[PBEsol on HSE06 geometries] HfO4Zr (Pc), complex formed by N on the O site and Ta on the Hf site, polar orthorhombic phase, Hf and Zr in alternate (001) planes, charge +1, spin 1/2, on the O site with 2 Hf and 1 Zr at a mean 2.11 Å, about C1 symmetry, nucleus: O with 1 Ta at 2.07 Å, 1 Hf at 2.08 Å and 1 Zr at 2.20 Å, 2.64 Å from the atom with the most spin (remark: this charge is never the stable one): isotropic hyperfine parameter a for ¹⁷O = -6.12 MHz, anisotropic part b of the ¹⁷O hyperfine interaction (A∥ = a_iso + 2b) = -8.71 MHz, quadrupolar coupling constant χ of oxygen-17 = 1.38 MHz, N↑ − N↓ in the atom's Voronoi cell = 0.053 electrons
[HSE06] rutile GeO2 (P42/mnm), Rh on Ge's site, charge +1, spin 1, about D2h symmetry, nucleus: O with 3 Ge at 1.88 to 1.91 Å, 3.45 Å from the atom with the most spin, mean of 4 alike: isotropic hyperfine parameter a for ¹⁷O = -1.72 MHz, anisotropic part b of the ¹⁷O hyperfine interaction (A∥ = a_iso + 2b) = -0.58 MHz, quadrupolar coupling constant χ of oxygen-17 = 8.05 MHz, η = 0.08, N↑ − N↓ in the atom's Voronoi cell = 0.007 electrons, integrated p spin density inside the atomic PAW sphere = 0.006 electrons
[r2SCAN on HSE06 geometries] β-Ga2O3 (C2/m), Se on the O site, charge +3, spin 1/2, on the O site with 3 Ga at a mean 1.91 Å, about C1 symmetry, nucleus: O with 3 Ga at 1.81 to 1.94 Å, 2.98 Å from the atom with the most spin (remark: this charge is never the stable one; in a test radical the isotropic part was over 25% off the all-electron value): isotropic hyperfine parameter a for ¹⁷O = -10.9 MHz, anisotropic part b of the ¹⁷O hyperfine interaction (A∥ = a_iso + 2b) = -6.93 MHz
[HSE06] α-Al2O3 (R-3c), Be on Al's site, charge +2, spin 3/2, about C3 symmetry, nucleus: O with 4 Al at 1.87 to 2.03 Å, 2.47 Å from the atom with the most spin, mean of 3 alike: isotropic hyperfine parameter a for ¹⁷O = -6.73 MHz, anisotropic part b of the ¹⁷O hyperfine interaction (A∥ = a_iso + 2b) = -8.24 MHz, quadrupolar coupling constant χ of oxygen-17 = -1.02 MHz, η = 0.88, N↑ − N↓ in the atom's Voronoi cell = 0.141 electrons, s-projected spin magnetization within the atom's PAW sphere = 0.004 electrons
[DD-PBE0 on HSE06 geometries] HfO2 (Pca2_1), complex formed by Ti on the Hf site and a missing O atom, charge -1, spin 1/2, on the O site with 4 Hf at a mean 2.18 Å, about C1 symmetry, nucleus: O with 2 Hf at 2.00 to 2.07 Å and 1 Ti at 2.13 Å, 2.13 Å from the atom with the most spin (remark: the electron may be partly the host's own): isotropic hyperfine parameter a for ¹⁷O = 0.38 MHz, anisotropic part b of the ¹⁷O hyperfine interaction (A∥ = a_iso + 2b) = -2.50 MHz, quadrupolar coupling constant χ of oxygen-17 = 1.78 MHz, N↑ − N↓ in the atom's Voronoi cell = 0.024 electrons
[HSE06] HfSiO4 (I41/amd), Ni on Hf's site, charge -1, spin 3/2, about Cs symmetry, nucleus: O with 1 Si at 1.62 Å, 1 Hf at 2.10 Å and 1 Ni at 2.13 Å, 2.13 Å from the atom with the most spin, mean of 2 alike: isotropic hyperfine parameter a for ¹⁷O = -18.2 MHz, anisotropic part b of the ¹⁷O hyperfine interaction (A∥ = a_iso + 2b) = -9.90 MHz, quadrupolar coupling constant χ of oxygen-17 = 4.25 MHz, η = 0.25, N↑ − N↓ in the atom's Voronoi cell = 0.161 electrons, s-projected spin magnetization within the atom's PAW sphere = 0.008 electrons
[PBEsol on HSE06 geometries] m-O2Zr, complex formed by Cl on the O site and Y on the Zr site, charge +1, spin 1/2, on the O site with 3 Zr at a mean 2.09 Å, about C1 symmetry, nucleus: O with 4 Zr at 2.17 to 2.28 Å, 2.82 Å from the atom with the most spin (remark: this charge is never the stable one): isotropic hyperfine parameter a for ¹⁷O = -3.10 MHz, anisotropic part b of the ¹⁷O hyperfine interaction (A∥ = a_iso + 2b) = -5.07 MHz, quadrupolar coupling constant χ of oxygen-17 = -0.93 MHz, N↑ − N↓ in the atom's Voronoi cell = 0.031 electrons
[r2SCAN on HSE06 geometries] cubic O3Y2, complex formed by Ge on the Y site and interstitial O, charge +2, spin 1/2, on the Y site with 6 O at a mean 2.28 Å, about C1 symmetry, nucleus: O with 3 Y at 2.26 to 2.35 Å and 1 O at 2.58 Å, with the most spin (remark: in a test radical the isotropic part was over 25% off the all-electron value): isotropic hyperfine parameter a for ¹⁷O = -84.1 MHz, anisotropic part b of the ¹⁷O hyperfine interaction (A∥ = a_iso + 2b) = -110 MHz